## wurtzite AlN (P63mc), S on N's site next to a vacancy of Al, charge -1, spin 1/2, about C1 symmetry, nucleus: N with 4 Al at 1.88 to 1.90 Å, 2.89 Å from the atom with the most spin, the higher in isotropic coupling's size of 2 such
DFT-HSE06 results
¹⁴N A-tensor eigenvalue of smallest magnitude: 1.94 MHz
¹⁴N A-tensor eigenvalue of intermediate magnitude: 1.95 MHz
A(¹⁴N) principal value (largest in magnitude): 8.75 MHz
core-polarization correction to the ¹⁴N Fermi-contact hyperfine coupling: -2.09 MHz

## h-BN (No. 194), antisite nitrogen on the boron sublattice next to a magnesium-on-boron substitution (N$_{\mathrm{B}}$–Mg$_{\mathrm{B}}$), at the measured lattice, charge +2, spin 1/2, about C1 symmetry, nucleus: N with 2 B at 1.39 to 1.42 Å and 1 Mg at 1.94 Å, 2.66 Å from the atom with the most spin
DFT-HSE06 results
¹⁴N A-tensor eigenvalue of smallest magnitude: 22.3 MHz
¹⁴N A-tensor eigenvalue of intermediate magnitude: 23.3 MHz
A(¹⁴N) principal value (largest in magnitude): 48.4 MHz
core-polarization correction to the ¹⁴N Fermi-contact hyperfine coupling: -8.28 MHz

## alpha-quartz GeO$_{2}$ (No. 152), nitrogen-on-oxygen substitution next to a nitrogen-on-oxygen substitution (N$_{\mathrm{O}}$–N$_{\mathrm{O}}$), charge -1, spin 1/2, about C1 symmetry, nucleus: N with 2 Ge at 1.75 Å, part of the defect, 2.83 Å from the atom with the most spin
DFT-HSE06 results
remark: this charge is never the stable one
¹⁴N A-tensor eigenvalue of smallest magnitude: 39.4 MHz
¹⁴N A-tensor eigenvalue of intermediate magnitude: 39.7 MHz
A(¹⁴N) principal value (largest in magnitude): 53.0 MHz
core-polarization correction to the ¹⁴N Fermi-contact hyperfine coupling: -3.76 MHz

## beta-Si3N4 (P63/m), Si on N's site next to Si on N's site, charge -1, spin 1/2, on the N site with 3 Si at a mean 1.73 Å and the N site with 3 Si at a mean 1.73 Å, about C1 symmetry, nucleus: N with 3 Si at 1.69 to 1.77 Å, 1.77 Å from the atom with the most spin
DFT-HSE06 results
remark: this charge is never the stable one
¹⁴N A-tensor eigenvalue of smallest magnitude: 33.0 MHz
¹⁴N A-tensor eigenvalue of intermediate magnitude: 33.6 MHz
A(¹⁴N) principal value (largest in magnitude): 49.6 MHz
core-polarization correction to the ¹⁴N Fermi-contact hyperfine coupling: -4.57 MHz